Simulation summary

Rh(CH2CHCH2)(CO)2 on CH2CHCH2-precovered Rh(111) (2.0 CH2CHCH2/nm²), 1.01 nm² cell / rev-vdW-DF2 / shortest bond from adsorbate Rh to surface Rh: 2.57 Å / shortest bond from adsorbate C to surface Rh: 1.90 Å / longest Rh-C bond length within the adsorbate: 2.19 Å / longest C-C bond length within the adsorbate: 1.42 Å / C-O bond length within the adsorbate: 1.19 Å